{"formula": "Mn3Fe6Pt2Pd", "sg": "Pmm2", "case": "Al substituting for Pt (next to 6 Fe, 6 Mn, 1 Pd and 1 Pt), 1 in 4", "xc": "DFT-PBEsol", "substitution energy [eV]": -0.3}
{"formula": "delta-Pd2Al3", "sg": "P-3m1", "case": "Co substituting for Pd, 1 in 18", "xc": "vdW-DF-cx", "remark": "doubtful: it includes the strain energy of another functional's geometry", "substitution energy [eV]": 0.6}
{"formula": "RbCl2F", "sg": "Cm, no. 8", "case": "Br_F, sublattice concentration 1/9", "xc": "DFT-PBEsol", "substitution energy [eV]": 1.6}
{"formula": "IrSF", "sg": "R3m, no. 160", "case": "Sb_S, sublattice concentration 1/16", "xc": "DFT (LDA)", "remark": "doubtful: it includes the strain energy of another functional's geometry", "substitution energy [eV]": 1.5}
{"formula": "LiBa2ReN4", "sg": "P2_1/m, no. 11", "case": "W_Re, sublattice concentration 1/4", "xc": "DFT-PBEsol", "remark": "doubtful: two programs disagree under PBEsol", "substitution energy [eV]": 0.9}
{"formula": "MgRh2Pt", "sg": "P4/mmm, no. 123", "case": "Pd_Rh, sublattice concentration 1/16", "xc": "MS1", "remark": "doubtful: it includes the strain energy of another functional's geometry", "substitution energy [eV]": -0.3}
{"formula": "SrMgPt2Zn", "sg": "I-4m2, no. 119", "case": "Y_Sr, sublattice concentration 1/5", "xc": "DFT-r2SCAN", "substitution energy [eV]": -0.5}
{"formula": "BaAuAl6", "sg": "P4/mmm, no. 123", "case": "Sn_Al (5-fold site), sublattice concentration 1/24", "xc": "r2SCAN+SOC", "substitution energy [eV]": -0.2}
{"formula": "4H-Ag", "sg": "P6_3/mmc, no. 194", "case": "Lu_Ag (site 2 of 2), sublattice concentration 1/36", "xc": "BLYP", "remark": "doubtful: it includes the strain energy of another functional's geometry", "substitution energy [eV]": -0.9}
{"formula": "InFeF3", "sg": "Pm-3m, no. 221", "case": "Rh_Fe, sublattice concentration 1/7", "xc": "BEEF-vdW", "remark": "doubtful: it includes the strain energy of another functional's geometry", "substitution energy [eV]": 1.3}
{"formula": "ScHfPd6", "sg": "P4/mmm", "case": "Ni substituting for Pd (next to 4 Hf and 8 Pd), 1 in 24", "xc": "MACE-MPA-0 (machine-learned potential)", "substitution energy [eV]": 0.6}
{"formula": "hexagonal Nb5Si3", "case": "Pt_Si, sublattice concentration 1/12", "xc": "DFT-r2SCAN", "substitution energy [eV]": 0.6}
{"formula": "FeCo3Al4", "sg": "P4/mmm, no. 123", "case": "Ir_Co (site 2 of 2), sublattice concentration 1/12", "xc": "DFT-PBEsol", "substitution energy [eV]": -0.6}
{"formula": "HfCoGe", "sg": "P4/nmm, no. 129", "case": "Si_Ge, sublattice concentration 1/8", "xc": "SCAN", "remark": "doubtful: it includes the strain energy of another functional's geometry", "substitution energy [eV]": -0.4}
{"formula": "LaYIr2P2O2", "sg": "P4mm", "case": "Se substituting for P (site 1 of 2), 1 in 8", "xc": "DFT-r2SCAN", "substitution energy [eV]": 1.0}
{"formula": "CdIn2Se4", "sg": "Fmm2, no. 42", "case": "Pb_In (site 2 of 2), sublattice concentration 1/8", "xc": "DFT (LDA)", "remark": "doubtful: it includes the strain energy of another functional's geometry", "substitution energy [eV]": 1.3}